DFT-HSE06 run on chalcopyrite CuGaS2 finished: optical transition energy (median) = 7.134 eV
DFT-PBEsol run on cubic perovskite SrSiO3 finished: optical transition energy (median) = 11.40 eV
DFT-r2SCAN run on CuScS2 (I-42d) finished: optical transition energy (median) = 4.025 eV
DFT-r2SCAN run on CsLaCdS3 (Cmcm) finished: optical transition energy (median) = 6.348 eV
DFT-r2SCAN run on ZnCdC2N4 (R-3m), 2 + 2 superlattice finished: optical transition energy (median) = 7.405 eV
rev-vdW-DF2 run on Al2SeSBrCl (Pm), 2 + 2 superlattice finished: optical transition energy (median) = 6.907 eV
BEEF-vdW run on ZrSnS4 (C2/m) finished: optical transition energy (median) = 4.194 eV
DFT-PBEsol run on BaMg2Sb2 (I4/mmm) finished: optical transition energy (median) = 2.802 eV
DFT-HSE06 run on ScInN2 (P-421m), 2 + 2 superlattice finished: optical transition energy (median) = 7.208 eV
DFT-r2SCAN run on tetragonal scheelite BiVO4 (I41/a) finished: optical transition energy (median) = 5.908 eV
DFT-r2SCAN run on La2S3 (P21/m) finished: optical transition energy (median) = 5.802 eV
DSH run on Ga2VPO8 (P-4), 1 + 1 superlattice finished: optical transition energy (median) = 14.10 eV
DFT-HSE06 run on AlAs (P42/mnm) finished: optical transition energy (median) = 5.338 eV
DFT-r2SCAN run on KNaPo (P4/nmm) finished: optical transition energy (median) = 4.719 eV
HSE06+D3(BJ) run on HfZrSSe3 (Pm) finished: optical transition energy (median) = 4.408 eV
DFT-PBEsol run on ScGaInAlN4 (Pm), 1 + 1 superlattice finished: optical transition energy (median) = 6.104 eV
mBEEF run on RbKO2 (Aem2), 1 + 1 superlattice finished: optical transition energy (median) = 10.06 eV
DFT-HSE06 run on Sr2MgZnP2F2 (P21/m), 2 + 2 superlattice finished: optical transition energy (median) = 5.561 eV
DFT-HSE06 run on Ga2S2Te (I41md) finished: optical transition energy (median) = 6.427 eV
DD-RSH-CAM run on SrPbH2O2ClBr (P3m1), 2 + 2 superlattice finished: optical transition energy (median) = 10.05 eV
DD-r²SCANH run on SrMgPF (P4/nmm) finished: optical transition energy (median) = 6.154 eV
DFT-PBEsol run on chalcopyrite CuBS2 finished: optical transition energy (median) = 5.285 eV
DFT-HSE06 run on chalcopyrite CuBSe2 (I-42d) finished: optical transition energy (median) = 6.306 eV
TPSS run on rock-salt MgTe finished: optical transition energy (median) = 4.402 eV